First-principles data

| Crystal | Symmetry | Method | Elastic constant (C11) [GPa] | Elastic constant (C12) [GPa] | Elastic constant (C13) [GPa] | Elastic constant (C33) [GPa] | Elastic constant (C44) [GPa] | Elastic constant (C66) [GPa] |
|---|---|---|---|---|---|---|---|---|
| tetragonal Sr4RhAu | P4/mmm | r2SCAN meta-GGA | 47.7 | 36.1 | 10.4 | 72.0 | 4.5 | 32.0 |